First-principles data

Ga3Rh4Cr (space group R-3m) was studied in PBEsol, where its density of states within about 0.4 eV of the Fermi level equals 0.551 states/eV per atom, its spin polarisation near the Fermi level equals 56.74 % and its largest spin moment on one atom equals 2.777 μB.
Within PBEsol, bismuth replacing selenium (8-fold site) in ZrSe2 (space group P4/nmm) (substitution level 1/16) is found to have a density of states within about 0.4 eV of the Fermi level of 0.561 states/eV per atom.
Within PBEsol, Pb2Pd (space group I4/mcm) is found to have a density of states within about 0.4 eV of the Fermi level of 0.457 states/eV per atom, a shear modulus (Hill average) of 22.16 GPa, a Young's modulus (Hill average) of 60.88 GPa, an elastic constant C11 of 119.5 GPa, an elastic constant C12 of 63.57 GPa and an elastic constant C13 of 59.77 GPa.
Within mBEEF, a neutral platinum interstitial in Zn3NiPt2La3 (space group P-62m) (27-atom supercell) is found to have a density of states within about 0.4 eV of the Fermi level of 0.594 states/eV per atom.
AgAu8Pd2 (space group C2/m) was studied in r²SCAN+SOC, where its density of states within about 0.4 eV of the Fermi level equals 0.307 states/eV per atom.
Within PBEsol, a neutral nitrogen-on-boron antisite defect in Ga3BN2As2 (space group Cm) (32-atom supercell) is found to have a density of states within about 0.4 eV of the Fermi level of 0.127 states/eV per atom.
Within PBEsol, Cd substituting for Zn in Cu4ZnAl (space group C2/m) (1 in 6) (remark: doubtful) is found to have a density of states within about 0.4 eV of the Fermi level of 0.266 states/eV per atom.
Iodine replacing tellurium in Ag3BaTe3 (space group R-3) (substitution level 1/12) was studied in PBEsol, where its density of states within about 0.4 eV of the Fermi level equals 0.461 states/eV per atom.